Formula & Symmetry & System & Functional & Result \\
\hline
CaPt3Ga2 & P6/mmm & (10-10) face, Ga termination above 2 Pt & DFT (r2SCAN) & workfunction 4.36 eV \\
BeSiAsP & Cc & point defect Ni_Be, in the growth limit that most favours this defect & r2SCAN with HSE06 band edges & defect formation enthalpy with the Fermi energy at midgap 1.05 eV \\